loss of one H atom from adsorbed CH$_3$CCH to the Mo(321) surface, leaving CH$_3$CC* and H* | r2SCAN+rVV10//rev-vdW-DF2 (remark: the same calculation in rev-vdW-DF2 missed its lab check) | intrinsic activation energy of the surface step, from the adsorbed reactant: 0.71 eV | E$_{TS}$ relative to the gas-phase reactant: -3.36 eV
dissociation step *CCHCHC → *CHCHC + *C on the (111) facet of Rh | r2SCAN+rVV10//rev-vdW-DF2 (remark: the same calculation in rev-vdW-DF2 missed its lab check; the slab's lower magnetic state isn't used) | intrinsic activation energy of the surface step, from the adsorbed reactant: 1.54 eV
the reaction Ta(NH2)Cl2* → Ta(HCl)(NH)Cl* on N-terminated ε-TaN(10-11) | r2SCAN+rVV10//rev-vdW-DF2 (remark: the same calculation in rev-vdW-DF2 missed its lab check) | intrinsic activation energy of the surface step, from the adsorbed reactant: 2.71 eV
the reaction Ti(N(CH3)2)(NH)* → Ti(NH)* + N(CH3)2* on N/Ti-terminated TiN(100) | RPBE//rev-vdW-DF2 (remark: an earlier saddle may be higher) | intrinsic activation energy of the surface step, from the adsorbed reactant: 1.60 eV
elementary step AlH$_3$Cl* → AlH$_2$Cl* + H* at the Al/Ni-terminated (110) surface of NiAl | r2SCAN+rVV10//rev-vdW-DF2 (remark: the same calculation in rev-vdW-DF2 missed its lab check) | intrinsic activation energy of the surface step, from the adsorbed reactant: 0.05 eV
reaction Al(C2H5)2(Cp)* → Al(C2H5)2* + (Cp)* on Al-terminated Al3Ti(110) | rev-vdW-DF2 (remark: this method missed its lab check; the barrier may be far too high, as the path may not begin at the reactant's lowest pose; DFT didn't follow the whole path) | intrinsic activation energy of the surface step, from the adsorbed reactant: 0.56 eV | E$_{TS}$ relative to the gas-phase reactant: -0.55 eV
the reaction CFC(O)CCO* → CFCO* + CCO* on Cu(111) | r2SCAN+rVV10//rev-vdW-DF2 (remark: the same calculation in rev-vdW-DF2 missed its lab check) | intrinsic activation energy of the surface step, from the adsorbed reactant: 0.57 eV
the reaction CHC* → C2* + H* on Si-terminated TiSi(210) (axes b < c < a) | rev-vdW-DF2 (remark: this method missed its lab check) | intrinsic activation energy of the surface step, from the adsorbed reactant: 1.13 eV
cleavage of chlorine from surface-bound TiCl$_3$, with TiCl$_2$ and Cl both staying adsorbed, on C54-TiSi$_2$(111) terminated by silicon | optB88-vdW//rev-vdW-DF2 (remark: the same calculation in rev-vdW-DF2 missed its lab check; the saddle has no imaginary mode on a rigid slab; an earlier saddle may be higher; the saddle is mainly another motion than the bond's breaking) | intrinsic activation energy of the surface step, from the adsorbed reactant: 0.32 eV
reaction MoCp2* → Mo(Cp)* + (Cp)* on Si-terminated tetragonal MoSi2(112) | optB88-vdW//rev-vdW-DF2 (remark: the same calculation in rev-vdW-DF2 missed its lab check; the saddle is mainly another motion than the bond's breaking) | intrinsic activation energy of the surface step, from the adsorbed reactant: 0.35 eV
CH$_2$OH* → CH$_2$* + OH* on Si-terminated PtSi(011) (lattice parameters b < a < c) | rev-vdW-DF2 (remark: this method missed its lab check) | intrinsic activation energy of the surface step, from the adsorbed reactant: 0.62 eV
reaction cyclo[CH2CH2CHCHCH]* → CpH* + H* on Ni/Si-terminated NiSi(010) (axes b < a < c) | rev-vdW-DF2 (remark: this method missed its lab check) | intrinsic activation energy of the surface step, from the adsorbed reactant: 0.35 eV